The (111) surface of diamond-cubic Ge (slab thickness 9.8 Å, H-passivated) was studied in r²SCAN, where its VBM depth below vacuum equals 4.6 eV.

Within r²SCAN, the (010) surface of Pd1 Pt1 Te4 (P2_1/c, #14) (6.8 Å thin film) (remark: doubtful: this method may have relaxed the cell to another structure than the given one) is found to have a VBM depth below vacuum of 5.2 eV.